DFT results

We ran DFT-r2SCAN on an O atom (bonded to 2 In and 1 Ga; 2.81 Å from the defect) at an O vacancy (charge +2; the missing O was bonded to 1 In and 2 Ga; nearest metals Ga at 1.9 Å, Ga at 2.0 Å, In at 2.4 Å, Ga at 3.3 Å and Ga at 3.5 Å) in low-density non-crystalline InGaZnO₄ (mass density 4.75 g/cm³) (remark: such values missed their lab check; a learned potential made the glass) and found that its ¹⁷O quadrupolar coupling constant C_Q is 5.36 MHz and its asymmetry parameter η of the electric field gradient tensor is 0.21. When a freestanding (001)-oriented rutile SnO₂ (P42/mnm) film 7 cation layers thick (bare) is calculated with r²SCAN on r²SCAN+rVV10 geometries (remark: not checked against measurements), the surface energy (mean of both faces) is 2.17 J m-2, the ΔE vs. bulk rutile (P42/mnm) is 871.2 meV per cation and the magnitude of the vacuum-level offset between the two faces is 0.01 eV. We ran DFT (LDA) on wurtzite GaN with Ca on 4.17% of the cation sites and Hf on 4.17% of the cation sites (stress-free, one quasi-random Ga44Ca2Hf2N48 cell) (remark: not checked against measurements) and found that its unit-cell dimension a is 3.193 Å and its unit-cell dimension along the c axis is 5.167 Å. When a Si atom (in SiH3; bonded to 3 H, and to O of the surface) of the adsorbed product of the step O-H* + Si2H6 → O-SiH3* + SiH4 on surface-hydroxylated (0001) α-Al₂O₃ (areal density of bridging OH = 15.3 nm⁻²) (coverage 0.73 per nm²) is calculated with r²SCAN+rVV10 (remark: the product may have lower forms), the Si-H bond distance is 1.49 Å, the length of the Si-O bond to the substrate is 1.63 Å and the height along the surface normal, measured from the adsorbate-free slab's topmost heavy atom is 1.7 Å. We ran one-shot HSE06 on r²SCAN+rVV10 orbitals and geometries on a free-standing (01-11) film of 6 cation layers cut from hexagonal (P-3m1) La2O3 (indexed on a 3.9 × 3.9 × 6.1 Å cell, 2×1 cell, with 3 H2O taken up on each face per 55 Å² cell) (remark: the same calculation in r2SCAN+rVV10 missed its lab check) and found that its surface energy (mean of both faces, relative to the crystal and free H2O at 0 K) is -0.36 J m-2 and its ΔE per adsorbed H₂O with respect to the clean film (negative when adsorption is favored) is -1.177 eV. We ran r²SCAN+rVV10 on a vacuum-separated HfO₂ (1̄01) slab containing 8 cation layers and constructed from the monoclinic structure (space group P21/c) (with 2 × (O replaced by 2 F) on each face per 35 Å² cell) (remark: not checked against measurements) and found that its surface energy (mean of both faces, relative to the crystal and free HF and H2O at 0 K) is -0.34 J m-2, its formation energy relative to bulk monoclinic P21/c and gas-phase HF and H₂O at 0 K is -90.7 meV per cation, its oxygen-to-fluorine substitution energy of the bare film per O replaced by 2 F (reactant HF, byproduct H₂O, negative if favorable) is -2.366 eV, its magnitude of the vacuum-level offset between the two faces is 0.00 eV and its IE shift vs. bare film (from bulk Ev, avg. of both faces) is 2.23 eV. When the reaction O-H* + Ru(PhEt)(Et-chd) → O-Ru(PhEt)(Et-chd·H)* (Ru(PhEt)(Et-chd) = (1-ethyl-1,4-cyclohexadiene)(ethylbenzene)ruthenium) at a full inhibitor layer of (dimethylamino)trimethylsilane (bound by SiMe3(NMe2) + H* → SiC3H9* + C2H7N; 2.8 per nm²), less one molecule per cell, on non-crystalline SiO₂ with 4.1 surface OH groups per square nanometer (1.45 nm² cell) is calculated with r²SCAN+rVV10 (remark: not checked against measurements; an unconfirmed saddle; one patch of a glass that a learned potential made; the slab has a lower form), the transition-state energy relative to the separated reactants is 0.15 eV, the ΔE‡ (from the adsorbed state) is 1.01 eV and the ΔETS, inhibited minus uninhibited surface, each at its best site is 0.95 eV. We ran ωB97M-V//ωB97X-D3(BJ) on the gas-phase dissociative electron attachment e⁻ + RuCpCl → RuCl + Cp⁻ (remark: not checked against measurements; unsure, as CCSD(T) disagrees) and found that its thermodynamic energy threshold E_thr at 0 K is 2.45 eV. When an iridium substitutional on molybdenum in 2H-molybdenum disulphide is calculated with r²SCAN+rVV10 with HSE06 band edges, the zero-phonon energy for hole capture at a centre of charge -1 is 0.86 eV, the E_rel (h⁺ capture at q = -1) is 0.18 eV, the avg. phonon energy (h⁺ capture at q = -1) is 20 meV, the classical nonradiative hole-trapping barrier (defect charge -1 before capture) is 0.61 eV and the emission FWHM at 300 K for hole capture in charge state -1 is 0.24 eV. When MgNiGe (space group Pnma) is calculated with RPBE + Boltzmann transport (remark: the same calculation in r2SCAN missed its lab check), the a-axis phonon-limited resistivity at 673 K is 79.4 micro-ohm cm, the phonon-limited electrical resistivity along b at 673 K is 33.5 micro-ohm cm, the electrical resistivity due to phonon scattering at 673 K, current along c is 45.5 micro-ohm cm and the ρph,avg at 673 K (average over directions) is 46.6 micro-ohm cm. We ran DFT-HSE06 on a tin substitutional on silicon in sinoite (disilicon dinitride oxide) (net spin 1 μB at charge -1 and 0 μB at charge -2) (remark: one charge is never the lowest (negative U); such energies were too low in their lab check) and found that its vertical photoluminescence energy for electron capture at charge -1 is 0.24 eV, its vertical excitation energy from the defect level to the CBM, initial charge state -2 is 4.25 eV, its vertical emission energy for radiative capture of a hole by the defect in charge state -2 is 2.35 eV and its optical ionization energy (vertical) for hole detrapping from charge -1 is 6.36 eV. When the O-decorated hcp Ru (8 9̄ 1 5)/(4 3̄ 1̄ 1̄5) 86° asymmetric GB (lowest arrangement found, 7.72 solute atoms per nm²) is calculated with LAK + Landauer transport (remark: the same calculation in r2SCAN missed its lab check on pure metals' clean boundaries; the solute changed the boundary's structure; a lower structure may exist), the solute-induced increase in specific grain boundary resistance is 0.194 fΩ m², the RA product is 1.02 fΩ m², the R̄ (incident from (8 9̄ 1 5) grain) is 59.9 %, the R̄ (incident from (4 3̄ 1̄ 1̄5) grain) is 65.2 % and the Landauer conductance per unit area is 0.6157 ×10¹⁵ S/m².